{"compound": "FrLiZnPo2", "space_group": "I-4m2", "method": "PET-MAD-S 1.6 (machine-learned potential)", "remark": "without LO-TO splitting", "highest-frequency Γ mode without LO–TO splitting [cm-1]": 317}
{"compound": "V4Cr", "space_group": "R-3m", "method": "SevenNet-0 (machine-learned potential)", "remark": "without LO-TO splitting", "highest-frequency Γ mode without LO–TO splitting [cm-1]": 220}
{"compound": "Bi3SbS2Te4", "space_group": "Pm", "method": "rVV10", "remark": "without LO-TO splitting", "highest-frequency Γ mode without LO–TO splitting [cm-1]": 216}
{"compound": "Ag3Cu", "space_group": "R-3m", "method": "PET-OMat-S (machine-learned potential)", "remark": "without LO-TO splitting", "highest-frequency Γ mode without LO–TO splitting [cm-1]": 190}